Simulation summary

At the rSCAN level, Zr2SnGeO8 (Cmm2) shows a heat of formation of -2.76 eV atom⁻¹. At the PET-MAD-S 1.6 (machine-learned potential) level, ScGaN2 (P3m1, trigonal) shows a heat of formation of -1.20 eV atom⁻¹. At the MACE-MPA-0+D3(BJ) (machine-learned potential) level, Zr2SiGeO8 (I-4) shows a heat of formation of -3.03 eV atom⁻¹. At the DFT-r2SCAN level, LuYO3 (P3m1, trigonal) (remark: doubtful: it includes the strain energy of another functional's geometry) shows a heat of formation of -3.80 eV atom⁻¹. At the r2SCAN+rVV10 level, HfCoNiSi2 (I-4m2, tetragonal) (remark: doubtful) shows a heat of formation of -0.76 eV atom⁻¹. As measured, AlN (hexagonal, P63mc) has a formation enthalpy of -318.6 kJ/mol. According to DFT-PBEsol, aluminium nitride (F-43m, cubic) has a heat of formation of -1.48 eV atom⁻¹. According to DFT-PBEsol, SiTeO4 (Cmmm, orthorhombic) has a heat of formation of -1.64 eV atom⁻¹. At the revTPSS level, CsMgBi (P4/nmm, tetragonal) shows a heat of formation of -0.50 eV atom⁻¹. At the MACE-MPA-0 (machine-learned potential) level, Sr2Ge2As3Cl3 (Cm, monoclinic) (remark: doubtful: it relaxed to a cell whose proportions differ from the given one's by over 8%) shows a heat of formation of -1.01 eV atom⁻¹. At the MACE-MPA-0 (machine-learned potential) level, CdBe4Au3 (R3, rhombohedral) shows a heat of formation of -0.02 eV atom⁻¹. According to PBE+U, Rb2CrMnF10 (Pmc2_1, orthorhombic) has a heat of formation of -2.83 eV atom⁻¹. According to DFT-PBE, ZrNbO4 (P4/mmm) has a heat of formation of -2.80 eV atom⁻¹. At the MACE-MPA-0 (machine-learned potential) level, MnCoPt2 (Pmmm, orthorhombic) shows a heat of formation of -0.24 eV atom⁻¹. At the DFT-PBEsol level, K5AgSe3 (P-62m, hexagonal) shows a heat of formation of -0.83 eV atom⁻¹. At the MACE-MPA-0 (machine-learned potential) level, HfZr3S8 (P-43m, cubic) shows a heat of formation of -1.31 eV atom⁻¹. According to DFT-PBE, CsKAu2 (P4/mmm, tetragonal) has a heat of formation of -0.30 eV atom⁻¹.